First-principles data

| Crystal | Method | Remark | Result |
|---|---|---|---|
| fluorite-type PrH2(111)/rhombohedral Ga7Te10(01-12) | r2SCAN+rVV10 with HSE06 band edges | this method failed a lab check: a barrier's change between two metals on one substrate; 4f levels left out | n-type Schottky barrier height 0.532 eV; p-type Schottky barrier height 0.956 eV |
| hexagonal Cr2AlC(0001)/hexagonal CdS(11-20), coincidence cell 3 | r2SCAN+rVV10 with HSE06 band edges | this method failed a lab check: a barrier's change between two metals on one substrate | n-type Schottky barrier height -0.0804 eV; p-type Schottky barrier height 2.27 eV |
| AlB2-type YSi2(11-20)/orthorhombic Ag3PS4(100) interface | r2SCAN+rVV10 | - | shortest nearest-neighbour distance across the interface 2.50 angstrom; interface dipole Δ -0.380 eV |
| Fd-3m La2Hf2O7(110) on P42/mnm MgF2(100) | r2SCAN+rVV10 with HSE06 band edges | - | VBO (La2Hf2O7 − MgF2) 4.20 eV; CBO (La2Hf2O7 − MgF2) 0.470 eV |
| P21/m Nb2Se3(10-1) on Pbca HfO2(010), fit 2 | r2SCAN+rVV10 | this method failed a lab check: work of separation | work of separation (WoS) 0.427 J/m2 |
| tetragonal Nb4O5(100)/orthorhombic Si2N2O(110) | r2SCAN+rVV10 with HSE06 band edges | this method failed a lab check: a barrier's change between two metals on one substrate | n-type Schottky barrier height 3.46 eV; p-type Schottky barrier height 3.19 eV |
| R-3m RbTmO2(10-11) on Cmc21 Bi2SiO5(110) | r2SCAN+rVV10 | - | work of separation (WoS) 1.02 J/m2; shortest nearest-neighbour distance across the interface 2.10 angstrom; interface dipole Δ -1.69 eV |
| I4mm BaSrTi2O6(110) [perovskite (100)] on F-43m BN(100) | r2SCAN+rVV10 | - | work of separation (WoS) 2.96 J/m2; shortest nearest-neighbour distance across the interface 1.37 angstrom; interface dipole Δ -0.334 eV |
| tetragonal ZnGeP2(110)/cubic ZnS(110) heterostructure | r2SCAN+rVV10 with HSE06 band edges | - | VBO (ZnGeP2 − ZnS) 1.26 eV; CBO (ZnGeP2 − ZnS) -0.274 eV |
| tetragonal Ta5Si3(211)/cubic C(100) interface, coincidence cell 2 | r2SCAN+rVV10 | - | shortest nearest-neighbour distance across the interface 1.82 angstrom |
| tetragonal Ca4As2O(101)/orthorhombic MgB4(001) interface, coincidence cell 2 | r2SCAN+rVV10 | - | work of separation (WoS) 1.36 J/m2; shortest nearest-neighbour distance across the interface 2.17 angstrom |
| hexagonal TaB2(0001)/α-Li3N(10-10) interface | r2SCAN+rVV10 | this method failed a lab check: work of separation | work of separation (WoS) 2.22 J/m2 |
| I4/mcm V5Si3(100) on P-3m1 BaMg2Sb2(10-11) | r2SCAN+rVV10 with HSE06 band edges | this method failed a lab check: a barrier's change between two metals on one substrate | n-type Schottky barrier height 0.356 eV; p-type Schottky barrier height 0.810 eV |
| orthorhombic Pd3Te2(010)/tetragonal SrTiN2(001) interface | r2SCAN+rVV10 | this method failed a lab check: work of separation | work of separation (WoS) 1.63 J/m2 |
| cubic GaSb(110)/trigonal SiO2(01-11) interface | r2SCAN+rVV10 | - | work of separation (WoS) 0.426 J/m2; shortest nearest-neighbour distance across the interface 1.85 angstrom; interface dipole Δ -0.469 eV |
| fcc Au(100)/tetragonal AgInSe2(110) | r2SCAN+rVV10 with HSE06 band edges | this method failed a lab check: a barrier's change between two metals on one substrate | n-type Schottky barrier height 0.0728 eV; p-type Schottky barrier height 0.810 eV |
| cubic Cu3Au(100)/tetragonal CoPt(001) interface, coincidence cell 2 | r2SCAN+rVV10 | - | work of separation (WoS) 4.47 J/m2; shortest nearest-neighbour distance across the interface 2.50 angstrom; contact potential difference 0.0191 eV |
| fcc Cu(111)/hexagonal Si3N4(10-10) interface, coincidence cell 2 | r2SCAN+rVV10 | - | shortest nearest-neighbour distance across the interface 1.99 angstrom; interface dipole Δ -0.574 eV |
| P213 RuSi(100) on R3m Ga3PO7(11-20) | r2SCAN+rVV10 with HSE06 band edges | - | VBO (RuSi − Ga3PO7) 3.18 eV; CBO (RuSi − Ga3PO7) -1.59 eV |
| spinel Ga2ZnO4 | DFT-r2SCAN | - | mean atomic volume 10.3 Å3/atom |
| Pm-3m Mg3NF3(100) on C2/m Ga2O3(100) | r2SCAN+rVV10 | - | work of separation (WoS) 1.92 J/m2; shortest nearest-neighbour distance across the interface 2.00 angstrom; interface dipole Δ -0.533 eV |
| orthorhombic RuB2(110)/tetragonal ZnGa2S4(100) interface | r2SCAN+rVV10 | - | shortest nearest-neighbour distance across the interface 1.83 angstrom; interface dipole Δ -0.296 eV |
| a-HfO2 with a ReW metal gate | DFT-r2SCAN | a learned potential made the glass; this method failed a lab check: effective work function on HfO₂ | EWF 3.91 eV |
| P4/nmm ThOTe(001) on Pn-3m Cu2O(110) | r2SCAN+rVV10 with HSE06 band edges | - | VBO (ThOTe − Cu2O) 0.00384 eV; CBO (ThOTe − Cu2O) -1.41 eV |